compound & symmetry & expt. & method & remark & ΔH$_f$ [eV/atom] \\
\hline
Ge$_2$Ga$_2$Se$_5$ & P-3m1 & - & SCAN & doubtful: it includes the strain energy of another functional's geometry & -0.32 \\
Ba2ZrTaO6 & P4/mmm & - & DFT (PBEsol) & - & -3.22 \\
AgNiSbCl & R3m & - & DFT (PBEsol) & - & -0.10 \\
Ni$_2$GeSi$_2$ & I4/mmm & - & MACE-MPA-0 (machine-learned potential) & doubtful: it relaxed to a cell whose proportions differ from the given one's by over 8% & -0.13 \\
ZnSe & P6$_3$/mmc & ZnSe (zincblende, F-43m): formation enthalpy -163.2 kJ/mol (300 K) & PET-OMat-S+D3(BJ) (machine-learned potential) & - & -0.40 \\
Cr3As2O8 & P21/c & - & PBE+U & - & -1.87 \\
Co$_9$LaMg$_2$ & R-3m & - & DFT (PBEsol) & - & 0.00 \\
TiHf$_3$O$_8$ & Pmm2 & - & DFT (LDA) & - & -3.80 \\